Simulation summary

TeOBr2 (130) surface in Imm2, orthorhombic
functional: r2SCAN+rVV10
surface energy γ: 0.2 J/m2

BiRbO2 in C2/c, monoclinic
functional: r2SCAN+rVV10
heat of formation: -1.5 eV/atom

Mo2Si2O7 in P-31m
functional: r2SCANh
volume per atom: 13 Å^3/atom

Hf2ZnS4 in P-3m1, trigonal
functional: r²SCAN
plasma frequency anisotropy ωp,mid/ωp,max along the principal axes: 1
fraction of incident solar radiation absorbed by a flat surface: 61 %
luminous transmittance in daylight (10 nm film): 80 %
quasi-static Q_LSPR (−ε1/ε2) at 633 nm: 0.00
R(633 nm): 16 %
reflectance contrast between polarisations at 633 nm: 6 points

Cr5B3 in I4/mcm
functional: r²SCAN
magnetic moment per atom: 0.0 μ_B/atom

TaY2LiO6 in P2_1/c, monoclinic
functional: HSE
magnetic moment per atom: 0.0 μ_B/atom

Hf5Si3 in I4/mcm, tetragonal
functional: isotropic Eliashberg theory in PBEsol
superconducting Tc within the isotropic approximation to Eliashberg theory: 1.9 K

BaSrCe2As4 in Imma, temperature: 300, mass of: Sr, mass: 226.0
functional: Boltzmann equation in PET-OMat, on a structure that the potential relaxed and DFT didn't, with Sr's mass set to 226
average lattice thermal conductivity at 300 K from the Boltzmann transport equation (machine-learned potential, mass of one element changed): 3.57 W/m-K
lattice thermal conductivity along the most conductive direction at 300 K from the Boltzmann transport equation (machine-learned potential, atomic mass of one element changed): 3.66 W/m-K
smallest principal value of the MLIP-based BTE lattice thermal conductivity tensor at 300 K with the mass of one element artificially altered: 3.47 W/m-K
lattice thermal conductivity anisotropy ratio κ_max/κ_min at 300 K (BTE, machine-learned potential, one element's mass changed): 1.06
average κL at 300 K without isotope scattering (MLIP, BTE, one element's mass altered): 3.59 W/m-K
mean frequency-normalised phonon broadening at 300 K from Boltzmann transport using an ML force field with one element's atomic mass artificially changed: 1.03 %